First-principles data

gaseous Re(NMe2), name: (dimethylamido)rhenium by PBE0-D3(BJ)//ωB97X-D3(BJ) (remark: not checked against measurements; a ground state's spin is unsure) → adiabatic ionization energy 6.53 eV
gaseous RuCl2(CO)2, name: dicarbonyldichlororuthenium by CCSD(T)//ωB97X-D3(BJ) (remark: not checked against measurements; a ground state's spin is unsure) → adiabatic ionization energy 9.44 eV
gaseous Mn(CO), name: carbonylmanganese by ωB97M-V//ωB97X-D3(BJ) → adiabatic ionization energy 7.12 eV
gaseous GaH2(NMe2), name: (dimethylamido)dihydridogallium by PBE0-D3(BJ)//ωB97X-D3(BJ) (remark: not checked against measurements) → adiabatic ionization energy 7.76 eV